Simulation summary

At the rev-vdW-DF2 level, cubic AuLi₂Sn in #216 ((111) in-plane biaxial strain of -2.4%) shows a D(E) averaged from about 0.2 eV below to about 0.2 eV above EF of 0.249 states/eV per atom, an avg. Fermi velocity vF of 10.49 10⁵ m/s, an energy difference ΔE with respect to the unstrained lattice of 8.622 meV per atom and a half-trace of the in-plane stress tensor (compression negative) of -3.319 GPa.

According to WC, tetragonal Li₂TaTe₂ in #115 has a D(E) averaged from about 0.2 eV below to about 0.2 eV above EF of 0.780 states/eV per atom.

According to GGA-PBE, cubic elemental ruthenium (Ru) in #229 (P = 4 GPa) has a D(E) averaged from about 0.2 eV below to about 0.2 eV above EF of 1.965 states/eV per atom and an enthalpy difference with respect to the hcp phase of 635.6 meV per atom.

According to GGA-PBE, orthorhombic Si₄TiVW₂ in #25 has a D(E) averaged from about 0.2 eV below to about 0.2 eV above EF of 0.558 states/eV per atom.